DFT results

With PBEsol on r²SCAN+rVV10 geometries, we obtain for a shorted capacitor of wurtzite Ga0.67Sc0.33N (0001) between B-ended TiB2(0001) electrodes (8 cation planes thick, ordered alloy with zigzag chains of the rarer cation, AlB2-type TiB2 strained to fit the film, single domain) (remark: not checked against measurements; the electrode is strained by up to 5.3%; an electrode reconstructed; an interface reacted) an Ez in the film (+z along the out-of-plane polarization) of 4.7 MV/cm.
With LAK on r²SCAN geometries, we obtain for an O atom (bonded to 1 Ga and 1 Zn; to 1 In, 1 Ga and 1 Zn without the defect; 1.43 Å from the defect) at interstitial H (charge -1; as a hydroxyl; nearest metals Zn at 2.4 Å, Ga at 2.5 Å, In at 2.6 Å, Zn at 2.7 Å and Zn at 2.7 Å) in amorphous In-Ga-Zn-O (In:Ga:Zn = 1:4:1) (remark: such values missed their lab check; a learned potential made the glass; it may ionize in a larger cell; metals trap two of the electrons, and in HSE06 such forms are almost never as stable as charge +1) a C_Q (e²qQ/h) of ¹⁷O of -5.68 MHz.
With PBEsol on r²SCAN geometries, we obtain for interstitial cadmium (Cd_i) in hexagonal Ti3SiC2 (space group P63/mmc) (remark: not checked against measurements; it pushes an atom of Si off its site) a dissolution energy of Cd, referenced to bulk Cd of 2.36 eV.
With HISS, we obtain for Si on Ga's site with added H near the interface of Si3N4 on the polar faces of Al0.25Ga0.75N (interface 1: metal-face Al0.25Ga0.75N(0001)/Si3N4, 3.2 Å into Al0.25Ga0.75N) (remark: one site in one model; the passivant doesn't stay bonded at the defect; not checked against measurements) a passivation reaction energy relative to H2 molecules, with the Fermi level at Al0.25Ga0.75N midgap (negative if exothermic) of 0.59 eV.
With r²SCAN+rVV10 on rescaled rev-vdW-DF2 geometries, we obtain for outward hopping of atomic H at the Mo(100) facet (10.1 hydrogen adatoms per square nanometer (8 per cell), all left on the surface but the most weakly bound, which reaches its best buried site no deeper than 2.15 Å from its best site 2.15 to 4.3 Å down) (remark: not checked against measurements) an overall activation energy (no ZPE) of 0.23 eV.
With rev-vdW-DF2, we obtain for H at the transition state for diffusion into the ferromagnetic Ni(111) surface (most weakly held atom of an adsorbed H layer, 10.5 atoms per nm² (5 per cell), remainder left on the surface, between the shallow (≤ 2.15 Å) and deeper (2.15–4.3 Å) minima, both lowest-energy sites) a signed vertical distance of H above the clean slab's top atoms of -1.92 angstrom, a r(H–nearest Ni) of 1.54 angstrom, a distance d_H–H to the nearest neighbouring H of the overlayer of 3.24 angstrom, a Bader charge of the hydrogen atom of -0.19 e and a change in the total magnetic moment of the slab of -2.6 Bohr magnetons.
Calculations on an H atom (neighbours Ga at 1.56 Å (which has 3 O), Zn at 2.17 Å (4 O); nearest O at 2.45 and 2.63 Å) at an O vacancy holding one H (charge +1; as H on metal; the missing O was bonded to 2 Ga and 1 Zn; nearest metals Ga at 1.7 Å, Zn at 2.0 Å, Ga at 2.5 Å, Ga at 2.8 Å and Ga at 3.2 Å) in amorphous Ga-Zn oxide (Ga:Zn = 5:1) with r2SCAN (remark: such values missed their lab check, which had only other elements; a learned potential made the glass) yield a ²H QCC (C_Q) of 0.079 MHz and a η (EFG) of 0.18.
With LAK on r²SCAN geometries, we obtain for an O atom (bonded to 1 In and 3 Zn; 3.00 Å from the defect) at an O vacancy holding one H (charge -1; as H on metal; the missing O was bonded to 1 In and 3 Zn; nearest metals Zn at 1.9 Å, Zn at 2.0 Å, Zn at 2.1 Å, In at 2.6 Å and Zn at 3.1 Å) in amorphous InZnO_x (In/Zn = 1/5) (remark: such values missed their lab check; a learned potential made the glass; metals trap two of the electrons, and in HSE06 such forms are almost never as stable as charge +1) a C_Q (e²qQ/h) of ¹⁷O of 2.26 MHz.
With r²SCAN+rVV10//rev-vdW-DF2, we obtain for Al(CH3CH(CH2)CH3)* + H* → Al* + CH3CH(CH3)CH3* at the Al-terminated NiAl(100) surface (remark: this method puts whole depositions too far uphill) a ΔrE for separately adsorbed species of 0.28 eV.
Calculations on OCHC(C)CHO(a) → CCCHO(a) + HCO(a) on the iridium (100) surface with rev-vdW-DF2 yield a C···C distance in the TS, breaking bond of 1.88 angstrom, a ν‡ (magnitude of the imaginary frequency, fixed slab) of 261 1/cm, a Q_ads^TS (Bader, net) of -1.05 e and a zero-point energy contribution to the forward activation barrier of -0.12 eV.
Calculations on a Zn atom (bonded to 4 O; 2.73 Å from the defect) at an O vacancy (charge +2; the missing O was bonded to 2 In and 2 Zn; nearest metals In at 2.4 Å, Zn at 2.5 Å, Zn at 2.7 Å, In at 2.8 Å and Zn at 2.9 Å) in amorphous InZnO_x (In/Zn = 1/2) with r2SCAN (remark: such values missed their lab check; a learned potential made the glass; includes a lasting rearrangement of the glass) yield a ⁶⁷Zn NQCC (C_Q) of 25.0 MHz and a η (EFG) of 0.50.
Calculations on a surface O atom (bonded to 2 Zr, and to C of the adsorbate; level with the adsorbate-free surface's top heavy atom) beside intact adsorbed CF3COOH on bare (-111) surface of monoclinic ZrO2 (at a coverage of 0.75/nm²) with r²SCAN+rVV10 (remark: at best metastable, as a reacted form is lower; a bond of the surface opens) yield an O-Zr bond length (min) of 2.18 angstrom, a d_max(O–Zr) of 2.21 angstrom and an O(surface)-C(adsorbate) bond distance of 1.40 angstrom.
Calculations on diffusion of the pair of substitutional Al and a vacancy on Ta sites along the (0001) twin boundary in WC-type TaN with r2SCAN (remark: not checked against measurements; not relaxed in its magnetic state) yield a lowest activation energy for migration along the boundary minus that in the bulk of 0.07 eV and a migration barrier in the easiest direction minus the bulk's, plus the segregation energy of -1.25 eV.
Calculations on the tungsten-silicon pair (W_Hf–Si_Hf) in m-HfO2 (M_tot = 1 μ_B at q = +1, M_tot = 2 μ_B at q = 0, metastable state at q = 0) with HISS (remark: from an extrapolated curve; such barriers missed their lab check, and real ones can be far lower) yield a classical electron trapping barrier from configuration-coordinate potential energy curves, defect charge +1 before capture of 0.26 eV.
Calculations on tungsten substituting for zirconium (W_Zr) in ordered Hf0.5Zr0.5O2 (space group P-1) (chemically ordered alloy) with r2SCAN (remark: the spin is unsure) yield a N_unpaired (q = -4) of 0.0.
Calculations on an O atom (bonded to 1 Ga and 2 Zn; 3.15 Å from the defect) at an O vacancy (charge +2; the missing O was bonded to 1 Ga and 2 Zn; nearest metals Zn at 2.4 Å, Ga at 2.4 Å, Zn at 3.0 Å, Zn at 3.2 Å and Zn at 3.5 Å) in amorphous GaZnO_x (Ga/Zn = 1/2) with r2SCAN (remark: such values missed their lab check; a learned potential made the glass) yield a C_Q (e²qQ/h) of ¹⁷O of 4.86 MHz and a η (EFG) of 0.81.
With LAK on r²SCAN geometries, we obtain for an O atom (bonded to 2 Ga and 1 Zn at 1.87 to 1.96 Å) in amorphous GaZnO_x (Ga/Zn = 2/1) (undefected host, quenched structure no. 4) (remark: such values missed their lab check; a learned potential made the glass) a C_Q (e²qQ/h) of ¹⁷O of 4.87 MHz.
With HSE06, we obtain for Mg on Al's site next to Si on Al's site in θ-Al2O3 (space group C2/m) (charge +1, spin 1/2, on the Al site with 4 O at a mean 1.77 Å and the Al site with 6 O at a mean 1.93 Å, about C1 symmetry, nucleus: O with 3 Al at 1.77 to 1.88 Å, 2.6 Å from the atom with the most spin) (remark: HSE06, which gave the structure, may spread the hole too far) a ¹⁷O isotropic hyperfine coupling constant of -13.6 MHz, an electron–nuclear dipolar coupling constant T for ¹⁷O (A∥ = A_iso + 2T) of -12.2 MHz, a CQ(¹⁷O) of 3.95 MHz, a quadrupole asymmetry parameter of 0.30, a net spin within the atom's Voronoi cell of 0.068 electrons and a local s-channel spin population (PAW-sphere projection) of 0.002 electrons.
With r²SCAN+rVV10, we obtain for the band of the Ge-Si stretch of SiH3 bonded to Ge (one mode per cell) at the reacting site after the step SiH3Cl(g) → SiH3* + Cl* (at neighbouring atoms of two dimers in one row (bare Ge and bare Ge)) on otherwise H-passivated Si(001)-(2×1) surface (simulation cell of 2.4 nm²) (remark: the product may have lower forms) a harm. freq. of 351 1/cm and a harmonic wavenumber after deuteration (H → D) of 340 1/cm.
Calculations on S on C's site next to S on C's site in 4H-SiC (space group P63mc) (4H polytype, charge +1, spin 1/2, on the hexagonal site of C and the quasi-cubic site of C, about Cs symmetry, nucleus: S with 4 Si at 2.17 to 2.55 Å, part of the defect, 3.36 Å from the atom with the most spin) with HSE06 (remark: the isotropic part lacks core polarization) yield a smallest-magnitude principal value of the ³³S hyperfine tensor of 4.42 MHz, a ³³S HFC tensor principal component (intermediate in magnitude) of 4.53 MHz and a ³³S principal hyperfine coupling constant of largest magnitude of 4.76 MHz.
Calculations on the LaCl(NiPr2)⁻ + Cl dissociation channel of electron attachment to an isolated LaCl2(NiPr2) molecule with B2GP-PLYP-D3(BJ)//ωB97X-D3(BJ) (remark: not checked against measurements) yield a thermodynamic threshold (T = 0 K) of 4.61 eV.
With HSE06+D3(BJ), we obtain for a V_O–H complex near the a-Al2O3/1L-WSe2 interface (within non-crystalline Al2O3, 1.7 Å from interface no. 1) (remark: one site in one model; shallow levels aren't counted) a stable charge state q for all Fermi levels in the gap of the WSe2 monolayer of 1 e.
With optB86b-vdW on r²SCAN geometries, we obtain for lanthanum substituting for silicon (La_Si) in cubic CoSi2 (space group Fm-3m) (chemical potentials bounded by the elemental phases or spontaneous vacancy formation, competing compounds not considered) (remark: not checked against measurements) a defect formation energy of dissolved La, Co-rich chemical potentials, bulk La reference of 2.26 eV and a defect formation energy of dissolved La, Si-rich chemical potentials, bulk La reference of 2.93 eV.
With ωB97M-V//ωB97X-D3(BJ), we obtain for SiBr4 + SiCl4 → SiBr3Cl + SiBrCl3 (gas-phase ligand exchange) (remark: not checked against measurements) an enthalpy barrier at 298 K with respect to the free reactants on the singlet potential energy surface of 213.7 kJ mol⁻¹.
Calculations on Al(CH3CH(CH2)CH3)3 adsorbed on Al/Cu-terminated θ-CuAl2(101) with rev-vdW-DF2 (remark: some starts fell apart, so it may be short-lived) yield a ΔZPVE on adsorption of -0.03 eV, a q_Bader(ads) of -0.22 e, a work function change upon adsorption at one adsorbate per 1.88 nm² of -0.05 eV and an ω_max of the adsorbate (harmonic) of 3018 1/cm.
With ωB97M-V/SMD//B3LYP-D4, we obtain for acidic Si–Ge hydrolysis (cluster: SiH3-GeH3, model for: SiGe, etchant: aq. H3O⁺) (microsolvated by 3 additional H2O, c(etchant) = 1 mol/L, direct path without an adduct) (remark: this method missed its lab check; probably too high, as the hydronium must stay beside the bond; ωB97M-V's barriers for Ge and SiGe are far above those from measured etch rates) a gas-phase electronic contribution to ΔG‡ at 25 °C of 215.8 kJ mol⁻¹, a solvation contribution to the Gibbs free energy of activation (implicit solvent, 25 °C) of -107.7 kJ mol⁻¹, a zero-point vibrational energy (ZPVE) contribution to the Gibbs energy of activation at 25 °C of -0.8 kJ mol⁻¹, a thermal enthalpy component of the free energy barrier at 25 °C of -3.9 kJ mol⁻¹ and an entropy term (-TΔS) of the free energy barrier at 25 °C of 55.4 kJ mol⁻¹.
With r2SCAN, we obtain for an O atom (bonded to 1 In, 1 Ga and 2 Zn; 3.47 Å from the defect) at an O vacancy (charge +2; the missing O was bonded to 1 Ga and 2 Zn; nearest metals Zn at 2.1 Å, Zn at 2.3 Å, Ga at 2.9 Å, Zn at 3.1 Å and Zn at 3.2 Å) in amorphous In-Ga-Zn-O (In:Ga:Zn = 1:1:4) (remark: such values missed their lab check; a learned potential made the glass) a C_Q (e²qQ/h) of ¹⁷O of -1.66 MHz and a η (EFG) of 0.89.
With ωB97X-D3(BJ), we obtain for the gas-phase reaction MoOCl4 + Si(CH3)(OSiH3)3 → Mo(OSi(OSiH3)3)(CH3)Cl4 (second reactant: a molecular model of a methyl; surface modeled: a low-k organosilicate) (remark: the new group bends back onto the metal, which a surface may not allow) a Mo Hirshfeld charge (product) of 0.76 e and a product Hirshfeld net charge on the reaction-site Si of 0.62 e.
Calculations on scandium at a substitutional site (Sc_C) in cubic diamond (C) (spin magnetic moments of 0 and 1 μB in charge states +1 and 0, respectively) with r2SCAN (remark: the spin is unsure; may be a broken-symmetry spin state) yield a ΔQ in the one-dimensional configuration coordinate diagram (+1/0) of 1.23 amu^½ Å and a maximum atomic displacement between charge states +1 and 0 of 0.17 angstrom.
With LAK on r²SCAN geometries, we obtain for a Zn atom (bonded to 4 O; 2.57 Å from the defect) at an O vacancy holding one H (charge -1; as H on metal; the missing O was bonded to 1 Ga and 3 Zn; nearest metals Ga at 1.6 Å, Zn at 1.7 Å, Zn at 2.1 Å, Zn at 2.2 Å and Zn at 3.0 Å) in amorphous GaZnO_x (Ga/Zn = 1/5) (remark: such values missed their lab check; a learned potential made the glass; it may ionize in a larger cell; metals trap two of the electrons, and in HSE06 such forms are almost never as stable as charge +1; the sign means little, as η is near 1) a ⁶⁷Zn NQCC (C_Q) of 18.3 MHz.
With r2SCAN, we obtain for vacancy-mediated iridium diffusion in orthorhombic RhSi (space group Pnma) (starting pair Ir_Si–V_Si, lowest pair with Ir at Rh's site, cell axes with b < a < c) (remark: this method missed its lab check; may not be converged with the cell's size) a diffusion activation energy at constant vacancy concentration of 0.18 eV.
With r²SCAN+rVV10 on rev-vdW-DF2 geometries, we obtain for an ordered monolayer of the sulfonic acid C12H26O3S (R-SO3H → RSO3* + H*, R = dodecyl, H* on a surface anion) on bare AlN(10-10) (remark: not checked against measurements; a small difference, which magnifies errors) a differential reaction energy per molecule from 2.59 to 3.24 molecules/nm² (negative = favorable) of -6.4 eV and a differential reaction energy per molecule from 3.24 to 4.32 molecules/nm² (negative = favorable) of -3.7 eV.